{"formula": "chlorine-passivated silicon (001) 2×1 surface at +3.0% strain parallel to the surface", "case": "reaction SiCl2(g) + Cl* → SiCl3* (insertion in a surface bond) at a surface Si atom, 2.51 nm² cell", "xc": "r2SCAN+rVV10", "length of the new Si-Si bond in the product [Å]": 2.35, "length of the new Si-Cl bond in the product [Å]": 2.05}